Relaxed structures from a DFT study of EtSH adsorbed on α-cristobalite SiO2(101) with 4.9 Cl per nm²

They can include metastable forms and reference structures, such as a clean host or a free molecule. Learned potentials proposed many of the starting structures, and made any amorphous part.

A slab (C2Cl8H14O56SSi32), relaxed in r2SCAN+rVV10 with the first 40 atoms held:
113
Lattice="12.8567 0 0 -2.0524 12.6918 0 0 0 30" pbc="T T F"
H 7.08 2.814 5
H 3.353 5.987 5
H -0.375 9.16 5
H 8.755 12.333 5
H 1.73 0.184 5.474
H 10.859 3.357 5.474
H 7.132 6.53 5.474
H 3.405 9.703 5.474
O 5.86 1.102 6.332
O 2.133 4.275 6.332
O 11.262 7.448 6.332
O 7.535 10.621 6.332
Si 6.589 2.542 6.355
Si 2.862 5.715 6.355
Si -0.866 8.888 6.355
Si 8.264 12.061 6.355
Si 2.254 0.294 6.843
O 9.267 0.518 6.773
Si 11.383 3.467 6.843
O 5.539 3.691 6.773
Si 7.656 6.64 6.843
O 1.812 6.864 6.773
Si 3.929 9.813 6.843
O 10.941 10.037 6.773
O 0 2.816 6.898
O 9.129 5.989 6.898
O 5.402 9.162 6.898
O 1.675 12.335 6.898
Si 5.232 0.017 7.345
O 2.383 1.84 7.29
Si 1.505 3.19 7.345
O 11.512 5.013 7.29
Si 10.634 6.363 7.345
O 7.785 8.186 7.29
Si 6.907 9.536 7.345
O 4.058 11.358 7.29
O 7.806 2.577 7.414
O 4.078 5.75 7.414
O 0.351 8.923 7.414
O 9.48 12.096 7.414
Si 9.104 1.718 7.842
Si 5.376 4.892 7.843
Si 1.65 8.064 7.845
Si 10.778 11.238 7.842
O 10.407 2.674 7.866
O 6.68 5.846 7.866
O 2.952 9.021 7.865
O -0.775 12.193 7.865
O 5.264 0.637 8.837
O 1.539 3.816 8.836
O 10.659 6.988 8.835
O 6.947 10.183 8.828
O 8.902 1.114 9.323
O 5.172 4.292 9.326
O 1.463 7.458 9.327
O 10.579 10.63 9.321
Si 4.767 0.385 10.35
Si 1.037 3.561 10.348
Si 10.167 6.731 10.35
O 5.71 8.459 10.312
Si 6.439 9.902 10.333
O 0.312 2.121 10.391
O 9.442 5.29 10.402
O 1.975 11.645 10.407
O 11.043 0.615 10.791
Si 9.567 1.268 10.788
O 3.734 1.553 10.766
O 7.309 3.788 10.793
Si 5.838 4.452 10.79
O -0.009 4.712 10.772
O 3.591 6.965 10.83
Si 2.112 7.617 10.801
O 9.122 7.881 10.781
O -0.145 10.129 10.801
Si -1.617 10.79 10.787
O 5.389 11.041 10.787
O 9.706 2.822 11.203
O 5.992 6.008 11.194
O 2.255 9.174 11.2
O -1.465 12.347 11.189
Si 12.527 0.971 11.318
Si 8.793 4.142 11.326
Si 5.091 7.339 11.29
Si 1.337 10.49 11.333
O 6.021 0.45 11.365
O 2.286 3.629 11.372
O 11.423 6.808 11.359
O 7.675 9.949 11.37
O 8.621 0.492 11.834
Si 3.57 2.763 11.825
O 4.884 3.696 11.847
Si -0.164 5.929 11.828
O 1.163 6.838 11.839
Si 8.967 9.101 11.833
O 10.278 10.036 11.834
Si 5.243 12.269 11.832
Cl 12.456 1.572 13.247
Cl 5.113 8.047 13.184
Cl 8.702 4.745 13.254
Cl 1.264 11.085 13.262
H 3.278 5.799 13.635
Cl 3.296 2.04 13.688
Cl -0.485 5.223 13.687
Cl 8.72 8.419 13.713
Cl 4.962 11.611 13.715
H 2.326 4.795 14.715
C 3.061 5.601 14.687
H 4.792 4.352 14.99
H 5.036 6.039 15.45
S 2.178 7.031 15.391
H 3.238 7.853 15.445
C 4.315 5.221 15.451
H 4.08 4.979 16.488

A slab (C2Cl8H14O56SSi32), relaxed in r2SCAN+rVV10 with the first 40 atoms held:
113
Lattice="12.8567 0 0 -2.0524 12.6918 0 0 0 30" pbc="T T F"
H 7.08 2.814 5
H 3.353 5.987 5
H -0.375 9.16 5
H 8.755 12.333 5
H 1.73 0.184 5.474
H 10.859 3.357 5.474
H 7.132 6.53 5.474
H 3.405 9.703 5.474
O 5.86 1.102 6.332
O 2.133 4.275 6.332
O 11.262 7.448 6.332
O 7.535 10.621 6.332
Si 6.589 2.542 6.355
Si 2.862 5.715 6.355
Si -0.866 8.888 6.355
Si 8.264 12.061 6.355
Si 2.254 0.294 6.843
O 9.267 0.518 6.773
Si 11.383 3.467 6.843
O 5.539 3.691 6.773
Si 7.656 6.64 6.843
O 1.812 6.864 6.773
Si 3.929 9.813 6.843
O 10.941 10.037 6.773
O 0 2.816 6.898
O 9.129 5.989 6.898
O 5.402 9.162 6.898
O 1.675 12.335 6.898
Si 5.232 0.017 7.345
O 2.383 1.84 7.29
Si 1.505 3.19 7.345
O 11.512 5.013 7.29
Si 10.634 6.363 7.345
O 7.785 8.186 7.29
Si 6.907 9.536 7.345
O 4.058 11.358 7.29
O 7.806 2.577 7.414
O 4.078 5.75 7.414
O 0.351 8.923 7.414
O 9.48 12.096 7.414
Si 9.104 1.718 7.844
Si 5.376 4.892 7.842
Si 1.649 8.064 7.842
Si 10.778 11.238 7.843
O 10.407 2.674 7.866
O 6.679 5.847 7.865
O 2.953 9.02 7.865
O -0.774 12.191 7.865
O 5.259 0.643 8.835
O 1.544 3.839 8.827
O 10.669 6.986 8.835
O 6.943 10.163 8.836
O 8.91 1.11 9.325
O 5.177 4.286 9.322
O 1.448 7.461 9.323
O 10.576 10.64 9.328
O 0.312 2.118 10.318
Si 1.037 3.562 10.333
Si 10.172 6.739 10.349
Si 6.445 9.911 10.349
Si 4.767 0.39 10.35
O 9.427 5.31 10.41
O 5.713 8.474 10.396
O 1.99 11.642 10.407
O 11.048 0.621 10.809
Si 9.573 1.278 10.791
O 3.724 1.542 10.78
O 7.311 3.787 10.799
Si 5.838 4.449 10.787
O -0.011 4.704 10.784
O 3.59 6.965 10.791
Si 2.112 7.617 10.788
O 9.14 7.911 10.758
O -0.144 10.141 10.797
Si -1.616 10.805 10.793
O 5.403 11.068 10.772
O 9.716 2.836 11.183
O 5.99 6.005 11.188
O 2.253 9.172 11.199
O -1.463 12.361 11.196
Si 12.543 0.999 11.295
Si 8.794 4.149 11.329
Si 5.073 7.322 11.319
Si 1.34 10.492 11.328
O 6.025 0.468 11.359
O 2.278 3.614 11.365
O 11.425 6.804 11.364
O 7.691 9.98 11.375
O 8.623 0.513 11.845
Si 3.566 2.762 11.832
O 4.88 3.693 11.837
Si -0.158 5.929 11.833
O 1.167 6.845 11.836
Si 8.976 9.113 11.825
Si 5.247 12.287 11.822
O 10.288 10.049 11.851
Cl 12.52 1.698 13.185
Cl 5.001 7.921 13.249
Cl 8.722 4.723 13.264
Cl 1.257 11.089 13.258
Cl 3.308 2.077 13.709
Cl -0.443 5.265 13.712
Cl 8.703 8.375 13.681
Cl 4.946 11.591 13.693
H 8.645 12.118 13.688
H 10.302 10.646 14.811
C 8.542 11.885 14.751
H 7.818 11.077 14.856
H 8.793 0.763 14.984
H 10.594 12.32 15.29
C 9.882 11.496 15.35
S 9.967 0.665 15.628
H 9.773 11.216 16.399

A slab (C2Cl8H14O56SSi32), relaxed in r2SCAN+rVV10 with the first 40 atoms held:
113
Lattice="12.8567 0 0 -2.0524 12.6918 0 0 0 30" pbc="T T F"
H 7.08 2.814 5
H 3.353 5.987 5
H -0.375 9.16 5
H 8.755 12.333 5
H 1.73 0.184 5.474
H 10.859 3.357 5.474
H 7.132 6.53 5.474
H 3.405 9.703 5.474
O 5.86 1.102 6.332
O 2.133 4.275 6.332
O 11.262 7.448 6.332
O 7.535 10.621 6.332
Si 6.589 2.542 6.355
Si 2.862 5.715 6.355
Si -0.866 8.888 6.355
Si 8.264 12.061 6.355
Si 2.254 0.294 6.843
O 9.267 0.518 6.773
Si 11.383 3.467 6.843
O 5.539 3.691 6.773
Si 7.656 6.64 6.843
O 1.812 6.864 6.773
Si 3.929 9.813 6.843
O 10.941 10.037 6.773
O 0 2.816 6.898
O 9.129 5.989 6.898
O 5.402 9.162 6.898
O 1.675 12.335 6.898
Si 5.232 0.017 7.345
O 2.383 1.84 7.29
Si 1.505 3.19 7.345
O 11.512 5.013 7.29
Si 10.634 6.363 7.345
O 7.785 8.186 7.29
Si 6.907 9.536 7.345
O 4.058 11.358 7.29
O 7.806 2.577 7.414
O 4.078 5.75 7.414
O 0.351 8.923 7.414
O 9.48 12.096 7.414
Si 9.104 1.718 7.843
Si 5.376 4.892 7.842
Si 1.649 8.064 7.842
Si 10.778 11.238 7.844
O 10.406 2.674 7.866
O 6.68 5.847 7.865
O 2.953 9.02 7.865
O -0.774 12.191 7.865
O 5.261 0.641 8.836
O 1.543 3.84 8.827
O 10.671 6.984 8.835
O 6.942 10.162 8.836
O 8.909 1.11 9.325
O 5.176 4.286 9.322
O 1.448 7.461 9.323
O 10.576 10.642 9.329
O 0.308 2.117 10.313
Si 1.034 3.561 10.332
Si 10.169 6.739 10.347
Si 6.441 9.913 10.349
Si 4.766 0.391 10.351
O 9.421 5.311 10.406
O 5.707 8.478 10.397
O 1.988 11.643 10.409
O 9.137 7.911 10.749
O 11.044 0.621 10.815
Si 9.57 1.279 10.791
O 3.725 1.546 10.777
O 7.307 3.787 10.802
Si 5.834 4.45 10.788
O -0.014 4.703 10.786
O 3.586 6.965 10.794
Si 2.11 7.619 10.789
O -0.146 10.143 10.801
Si -1.617 10.807 10.796
O 5.405 11.074 10.77
O 9.713 2.838 11.183
O 5.988 6.008 11.186
O 2.251 9.174 11.2
O -1.468 12.363 11.199
Si 12.54 1.002 11.295
Si 8.79 4.149 11.326
Si 5.07 7.323 11.321
Si 1.339 10.494 11.333
O 6.022 0.468 11.363
O 2.273 3.612 11.366
O 11.418 6.801 11.366
O 7.688 9.979 11.375
O 8.619 0.52 11.849
Si 3.563 2.761 11.833
O 4.874 3.698 11.838
Si -0.161 5.929 11.833
O 1.162 6.847 11.835
Si 8.973 9.111 11.819
Si 5.245 12.289 11.826
O 10.285 10.047 11.85
Cl 12.527 1.714 13.181
Cl 8.724 4.724 13.263
Cl 5.001 7.92 13.251
Cl 1.256 11.09 13.262
Cl 3.304 2.072 13.706
Cl -0.441 5.272 13.716
Cl 8.704 8.363 13.674
Cl 4.952 11.586 13.694
H 8.698 12.083 13.69
H 10.462 10.402 14.745
H 7.908 11.003 14.849
C 8.562 11.869 14.753
H 9.075 0.658 15.012
H 10.694 1.238 15.418
C 10.025 0.378 15.471
S 10.183 11.478 15.499
H 9.845 0.153 16.523
